Cu2Ca2AsSb (space group P-6m2, No. 187), neutral arsenic vacancy, 24-atom cell, from the pure elements by r2SCAN+SOC → ΔEf 4.01 eV
TiCoAl (space group Cmcm), neutral Ti-on-Al antisite, 36-atom cell, from the pure elements by SevenNet-0 (machine-learned potential) → ΔEf 0.84 eV
rubidium lithium zirconium telluride (Rb2Li2ZrTe4) (space group C2, No. 5), neutral lithium vacancy (site 2 of 2), 36-atom cell, from the pure elements by PET-OMat-S (machine-learned potential) → ΔEf 2.05 eV
La3PdCu3 intermetallic (space group Imm2, No. 44), neutral copper antisite on the lanthanum site (12-fold site), 35-atom cell, from the pure elements by PET-OMat-S (machine-learned potential) → ΔEf 2.78 eV
cesium sodium thallium fluoride (Cs2NaTlF6) (space group Fm-3m, No. 225), neutral cesium vacancy, 40-atom cell, from the pure elements by PBEsol → ΔEf 6.61 eV
CdBa2Se2F2 (space group P-4m2, No. 115), neutral barium vacancy, 28-atom cell, from the pure elements by MS-B86bl (remark: doubtful: it includes the strain energy of another functional's geometry) → ΔEf 7.05 eV
TiAl5 intermetallic (space group Cmmm, No. 65), neutral hydrogen at an interstitial site, 36-atom cell, Al-rich by AM05 (remark: doubtful: it includes the strain energy of another functional's geometry) → ΔEf 0.39 eV
tantalum manganese telluride (TaMnTe2), neutral tellurium vacancy (4-fold site) in a sheet, 32-atom cell, from the pure elements by MACE-MPA-0 (machine-learned potential) → ΔEf 2.27 eV
La2CuGa4Al3 (space group P-4m2), neutral Al vacancy (5-fold site), 30-atom cell, from the pure elements by PBEsol → ΔEf 0.22 eV
MgNi2In intermetallic (space group P4/mmm, No. 123), neutral magnesium antisite on the nickel site, 32-atom cell, from the pure elements by r2SCAN+rVV10 → ΔEf 0.67 eV
SnLa4SbSe2 (space group P2/m, No. 10), neutral antimony vacancy, 32-atom cell, from the pure elements by MS1 (remark: doubtful: it includes the strain energy of another functional's geometry) → ΔEf 3.48 eV
Al2CO (space group I-42d, No. 122), neutral hydrogen at an interstitial site, 32-atom cell, from the pure elements by vdW-DF (remark: doubtful: it includes the strain energy of another functional's geometry) → ΔEf 2.44 eV
ZrNiCu4 intermetallic (space group F-43m, No. 216), neutral nickel antisite on the copper site, 24-atom cell, from the pure elements by PBEsol → ΔEf -0.22 eV
Mo3ReS6Te2 (space group Pmm2), neutral Te interstitial, 24-atom cell, from the pure elements by LDA (remark: doubtful: it includes the strain energy of another functional's geometry) → ΔEf 2.72 eV
magnesium zinc gallium oxide (MgZnGa4O8) (space group R3m, No. 160), neutral zinc antisite on the magnesium site, 56-atom cell, from the pure elements by LDA (remark: doubtful: it includes the strain energy of another functional's geometry) → ΔEf 2.81 eV
Ga4BAs4Sb (space group R3m, No. 160), neutral arsenic vacancy (site 1 of 4), 40-atom cell, from the pure elements by HSE06 (remark: doubtful: it includes the strain energy of another functional's geometry) → ΔEf 1.71 eV
strontium platinum silicide (Sr2Pt4Si3) (space group C2, No. 5), neutral helium at an interstitial site, 36-atom cell, from the pure elements by r2SCAN (remark: doubtful: the cell, or its vacuum, may be too small for this result) → ΔEf 1.22 eV
Y8NSe3S3 (space group R-3m), neutral S vacancy, 30-atom cell, from the pure elements by r2SCAN → ΔEf 4.85 eV
CaFeSn3 (space group I4mm), neutral Fe vacancy, 25-atom cell, from the pure elements by SevenNet-l3i5 (machine-learned potential) → ΔEf -0.38 eV
indium gallium nitride (InGaN2) (space group Amm2, No. 38), neutral indium antisite on the gallium site (site 1 of 2), 32-atom cell, from the pure elements by PET-OMat-S+D3(BJ) (machine-learned potential) → ΔEf 1.14 eV
AgCu2 (space group C2/m), neutral Cu vacancy (site 3 of 3), 36-atom cell, Ag-rich by HSE06 (remark: doubtful: it includes the strain energy of another functional's geometry) → ΔEf 0.74 eV
Hf3Ir2Au3 intermetallic (space group P-62m, No. 189), neutral hafnium antisite on the iridium site, 24-atom cell, from the pure elements by HSE06 (remark: doubtful: it includes the strain energy of another functional's geometry) → ΔEf 4.09 eV
SnMo3S5Se3 (space group P3m1, No. 156), neutral selenium antisite on the molybdenum site (next to 6 S), 36-atom cell, from the pure elements by rVV10 → ΔEf 4.46 eV
Ga7PAs6 (space group Cm, No. 8), neutral gallium vacancy (site 4 of 7), 42-atom cell, from the pure elements by BLYP (remark: doubtful: it includes the strain energy of another functional's geometry) → ΔEf 2.27 eV
AlSCl (space group P21/m), neutral Cl interstitial, 48-atom cell, from the pure elements by r2SCAN+D3(BJ) → ΔEf 1.48 eV
Rh2CoAl4 (space group P4/mmm), neutral Al vacancy, 28-atom cell, from the pure elements by HSE06 (remark: doubtful: it includes the strain energy of another functional's geometry) → ΔEf 2.49 eV
Al2Ga3PAs4 (space group P1, No. 1), neutral aluminum antisite on the arsenic site (site 4 of 4), 30-atom cell, from the pure elements by r2SCAN (remark: doubtful) → ΔEf 2.96 eV
Pb6S2Se3Te (space group P-1, No. 2), neutral sulfur vacancy, 36-atom cell, from the pure elements by BEEF-vdW (remark: doubtful: it includes the strain energy of another functional's geometry) → ΔEf 2.28 eV
Ga8Se5S3 (space group P3m1, No. 156), neutral selenium vacancy (site 4 of 5), 48-atom cell, from the pure elements by HSE06+D3(BJ) (remark: doubtful: it includes the strain energy of another functional's geometry) → ΔEf 3.21 eV
tin germanide (SnGe5) (space group P6_3mc, No. 186), neutral lithium at an interstitial site, 48-atom cell, Ge-rich by LDA (remark: doubtful: it includes the strain energy of another functional's geometry) → ΔEf -0.37 eV
PtPd12Bi3 (space group P4/mmm), neutral Pt-on-Pd antisite (site 2 of 5), 32-atom cell, from the pure elements by MS-B86bl (remark: doubtful: it includes the strain energy of another functional's geometry) → ΔEf 0.32 eV
KH3Cu2P2O8F2 (space group C2/m, No. 12), neutral hydrogen vacancy (2-fold site), 36-atom cell, from the pure elements by SevenNet-0 (machine-learned potential) → ΔEf 1.85 eV